First-principles data

DFT-HSE06 predicts that (2/3 ML As + 1/3 ML H)/Si(111) under an applied strain of +1.4% has an ionisation potential of 5.39 eV and an electron affinity (EA) of 4.36 eV.